Formula  Symmetry  Case  Method  Remark  Result
triclinic C8H20Cu2I2N4S4  P-1  biaxially strained by -0.75% in the (010) plane  r2SCAN+D3(BJ)-ATM  -  calculated direct gap E_g,dir 2.228 eV
tetragonal Pd12AuSn3  P4/mmm  uniaxial strain ε = +1% along [001]  r²SCAN  -  cell parameter a 3.990 Å; c lattice constant 16.08 Å; D_calc 11.87 g/cm^3; mean distance to the closest neighbouring atom 2.807 Å; distance from palladium to the closest atom in its first coordination shell 2.788 Å; distance from Pd to its farthest first-shell neighbor 2.865 Å
rhombohedral PbZnTe2  R3m  biaxially strained by -1% in the (0001) plane  rVV10  -  hole eff. mass (directional harmonic avg.) 0.351 m_0; strain energy per atom 1.351 meV per atom; direction-averaged in-plane stress σ_ip (positive for tension) -0.613 GPa
tetragonal Nb8Al  I4/mmm  in the Nb8In lattice  r²SCAN  -  stiffness matrix element C33 202.0 GPa; stiffness matrix element C44 29.14 GPa; VRH Poisson's ratio 0.436
YAgS2  C2/m  -  HSE06  -  calculated direct gap E_g,dir 3.066 eV
Cd4Zn2Se5Te  P3m1  -  Stillinger-Weber (force field)  -  lowest optical-branch frequency at the BZ center (negative for an imaginary mode) 30.87 cm-1
tetragonal Ba3ScAlO6  I4mm  -  SevenNet-l3i5 (machine-learned potential)  -  mean atomic volume 16.4 Å³/atom
KInTe  Cmcm  -  PET-MAD-S 1.6 (machine-learned potential)  -  Voigt–Reuss–Hill shear modulus 12.61 GPa; isotropic Young's modulus in the Voigt–Reuss–Hill (VRH) scheme 31.87 GPa; VRH Poisson's ratio 0.263; longitudinal wave speed c_L in a polycrystal 3.040 km/s; S-wave velocity of the polycrystalline material 1.724 km/s; Debye temperature Θ_D from the average sound velocity 171.7 K
rock-salt HgS  -  -  LDA  -  density of states within about 0.2 eV of the Fermi energy 0.456 states/eV per atom; ⟨v_F⟩ 6.383 10⁵ m/s; stiffness matrix element C11 121.8 GPa; stiffness matrix element C12 76.56 GPa; stiffness matrix element C44 25.54 GPa
cubic NaBa4Ta3O12  Im-3m  shear strain of +3% between the [110] and [001] directions  r²SCAN  doubtful: the result may have an error that comes from the set-up or the analysis  electron band mass 0.84 m_0
monoclinic HgMnF6  C2/m  -  B3PW91  -  largest atomic spin magnetic moment 2.850 μB
tetragonal In5PAs4  I4/mmm  -  GFN1-xTB (tight binding)  without LO-TO splitting  highest optical phonon frequency at Γ 300 cm-1